First-principles data

With rev-vdW-DF2, we obtain for orthorhombic PdLa3(100) surface in Pnma, No. 62 (7.2 Å thin film) a vacuum work function of 3.0 eV.

Calculations on MgLaSn in P4/nmm with PBEsol yield a min. optical phonon freq. at Γ (imag. as negative) of 59.90 cm-1.

With HSE06, we obtain for chalcopyrite MgSiP2 in I-42d a G_Hill of 38.20 GPa, a Young's modulus (Voigt–Reuss–Hill average) of 98.94 GPa, an elastic modulus C11 of 131.6 GPa, an elastic modulus C12 of 55.70 GPa, an elastic modulus C13 of 67.17 GPa and an elastic modulus C33 of 89.90 GPa.

With MACE-MPA-0 (machine-learned potential), we obtain for tetragonal AlCo2Ir in P4/mmm, No. 123 (remark: doubtful: it relaxed to a cell whose proportions differ from the given one's by over 8%) a formation enthalpy of -0.2 eV atom⁻¹.

With PBEsol, we obtain for tetragonal AuZrGe2 in P4/nmm, No. 129 an average volume per atom of 18 Å³ per atom.

Calculations on cubic CoIrHfSc(110) surface in F-43m, No. 216 (4.5 Å thin film) with HSE06 (remark: doubtful: it includes the strain energy of another functional's geometry) yield a surface energy per unit area of 2.0 J/m2.

With PET-MAD-S 1.6 (machine-learned potential), we obtain for a neutral Ti_Ta center in rhombohedral NbTaTi2C3 in R3m, No. 160 (vs. pure elements, 28 atoms/cell) a defect formation energy of -0.5 eV.

Calculations on a neutral La_Zn center in orthorhombic GaZn2La3 in Cmmm, No. 65 (periodic cell with 24 atoms) with r²SCAN+SOC yield a density of states within about 0.4 eV of the Fermi energy of 0.876 states/eV per atom.

Calculations on monoclinic Ti3Te4(110) surface in C2/m, No. 12 (10.7 Å thin film) with r²SCAN+SOC yield a vacuum work function of 4.5 eV.

Calculations on the (11-20) surface of beta-SrCN2 in R-3m (7.9 Å film) with CHGNet 0.3.0 (machine-learned potential) yield a surface energy per unit area of 0.4 J/m2.

Calculations on tetragonal NbCs2SeCl5 in I4mm, No. 107 with GAM yield a G_Hill of 4.17 GPa, a Young's modulus (Voigt–Reuss–Hill average) of 11.17 GPa, an elastic modulus C11 of 18.73 GPa, an elastic modulus C12 of 7.77 GPa and an elastic modulus C13 of 9.33 GPa.

With rev-vdW-DF2, we obtain for a Bi_Nb center (site 1 of 2) in monoclinic MoWNb2S8 in Pm, No. 6 (1 in every 4 substituted) a density of states within about 0.4 eV of the Fermi energy of 0.402 states/eV per atom.

With OFR2, we obtain for a neutral V_Se center (site 6 of 6) in trigonal CdMgSe2 in P3m1, No. 156 (periodic cell with 48 atoms) a calculated max. energy gap near EF of 0.793 eV and a calculated HOMO-LUMO gap of 0.793 eV.

With r2SCAN, we obtain for trigonal Nb3TiC2As2(11-20) surface in P3m1, No. 156 (4.9 Å thin film) a density of states within about 0.2 eV of the Fermi energy of 0.477 states/eV per atom.

With r2SCAN, we obtain for O substituting for N in OsCd2C6N6 in P-31m (1 in 18) a length of lattice vector a of 6.401 Å, a c-axis length of 6.582 Å, a mean nearest-neighbor distance dNN of the dopant site of 1.164 Å and a ΔV/V (per-atom volumes) of 0.739 %.

Calculations on tetragonal Ni4Fe3Mn3(110) surface in P4/mmm, No. 123 (6.9 Å thin film) with HSE06 yield a magnetic moment per atom of 2.4 μ_B/atom.

With PBEsol, we obtain for orthorhombic PtTa5(010) surface in Cmmm, No. 65 (13.5 Å thin film) a surface energy per unit area of 3.1 J/m2.

Calculations on monoclinic Al3Nb2(100) surface in C2/m, No. 12 (10.4 Å thin film) with MS1 yield a vacuum work function of 4.0 eV.

Calculations on tetragonal Ni4Pd4Mn in I4/mmm, No. 139 with PBEsol yield a crystallographic density Dx of 10.49 g/cm^3, a mean nearest-neighbour distance of 2.522 Å, a length of lattice vector a of 7.804 Å, a c-axis length of 3.717 Å and an average distance from Ni to its 12 nearest neighbors of 2.596 Å.

With HSE06, we obtain for rhombohedral Ag6Au8Pt in R-3, No. 148 (remark: doubtful: it includes the strain energy of another functional's geometry) a formation enthalpy of 0.0 eV atom⁻¹.

Calculations on a Cu_Zr center in polar orthorhombic ZrO2 (1 in every 8 substituted) with r2SCAN yield a net spin magnetic moment per cell of 1 Bohr magnetons and a largest single-site spin moment (m_max) of 0.401 Bohr magnetons.

Calculations on an Ag_Cd center in monoclinic CdCu2GeSe4 in Pc, No. 7 (1 in every 4 substituted) with r2SCAN yield a length of lattice vector a of 6.639 Å, a cell length b of 6.986 Å, a c-axis length of 10.33 Å, an average distance from the impurity site to the 4 nearest atoms of 2.616 Å and a ΔV/V (per-atom volumes) of -0.697 %.

With r2SCAN, we obtain for a neutral V_Zr center (site 3 of 3) in orthorhombic MoZr3Si2 in Pmc21, No. 26 (periodic cell with 24 atoms) a density of states within about 0.4 eV of the Fermi energy of 0.744 states/eV per atom.

Calculations on tetragonal ZnCuBa4(101) surface in P4/mmm, No. 123 (11.5 Å thin film) with PBEsol yield a surface energy per unit area of 0.5 J/m2.

With LDA, we obtain for the (10-11) surface of alpha-Ti in P63/mmc (19.8 Å film) (remark: doubtful: it includes the strain energy of another functional's geometry) a surface energy per unit area of 2.2 J/m2. As measured, Ti (P63/mmc) has a mean surface energy of 1.7 J/m².

Calculations on a Te_Se center (2-fold site) in a sheet of SnWS2Se2 (Te doping level: 25%) with r²SCAN+SOC (remark: doubtful) yield a vacuum work function of 5.8 eV.

With r2SCAN, we obtain for Sn substituting for Sb (site 1 of 2) in Ca8BiSb5 in I-4 (1 in 10) an energy of substitution of 1.4 eV.

With PET-OMat-S (machine-learned potential), we obtain for the (10-10) surface of TaNbN2 in P-62m (14.6 Å film) a surface energy per unit area of 2.7 J/m2.

Calculations on Si2GeSn in R-3m with r²SCAN+rVV10 yield a density of states within about 0.4 eV of the Fermi energy of 0.044 states/eV per atom.

Calculations on monoclinic Al7Ga5 in C2/m, No. 12 with HSE03 yield a calculated band gap of 0.0 eV.

With r²SCAN+D4, we obtain for an As_Se center in tetragonal GaAuSe2 in P42/m, No. 84 (1 in every 16 substituted) (remark: doubtful: it relaxed to a cell whose proportions differ from the given one's by over 8%) an energy of substitution of 1.8 eV.

With PBEsol+DMFT, we obtain for the (110) surface of Mn2Fe2PdNi3 in P4/mmm (5.6 Å film) a long-time d-shell moment in the paramagnet (maximum over sites) of 3.876 Bohr magnetons and a largest instantaneous d-shell moment m_inst of 3.964 Bohr magnetons.